Calculated properties

compound	symmetry	case	method	remark	valence band maximum below the vacuum level [eV]
(110) cubic CrNaK2F6 surface	Fm-3m, cubic	11.7 Å thick layer	HISS	-	8.12
GaSF	P3m1	sheet, 2 layers	r2SCAN meta-GGA	doubtful	3.98
TiGeO4	I-4m2	(100) surface, 7.4 Å film	r2SCAN meta-GGA	-	7.60
(100) tetragonal TaNa2CsS4 surface	I-42m, tetragonal	7.2 Å thick layer	TM	-	5.74
(10-10) trigonal CoAgRb2Cl6 surface	P-3m1, trigonal	11.8 Å thick layer	TM	-	4.98
(11-20) rhombohedral PbMgSe2 surface	R3m, rhombohedral	10.0 Å thick layer	r2SCAN meta-GGA	-	5.04
ThCl4	I41/a	(100) surface, 6.4 Å film	r2SCAN+D4	doubtful: the cells may differ in a second way, such as a distortion that only some of them made, so their differences needn't come from the stated change	8.54
Ga5N2P3	Imm2	(100) surface, 3.6 Å film	DFT-LDA	-	5.91
(010) monoclinic Al2In3PSb4 surface	Cm, monoclinic	4.4 Å thick layer	HSE06 hybrid DFT	-	5.42
(001) monoclinic NbVO4 surface	P2/c, monoclinic	7.5 Å thick layer	HSE06 hybrid DFT	-	6.33
LiCrGe2O6	C2/c	(010) surface, 8.5 Å film	GGA-PBEsol	-	4.79
(100) tetragonal Al2InNP2 surface	I-4m2, tetragonal	3.7 Å thick layer	TASK	-	4.79